[RPBE//rev-vdW-DF2] Ni(cyclo[CCHCHCHCH])Cp adsorbed on Al-terminated Ni2Al3(10-11) (remark: the same calculation in rev-vdW-DF2 missed its lab check): formation energy (against Ni(s), CH4(g) and H2(g)) = 11.67 eV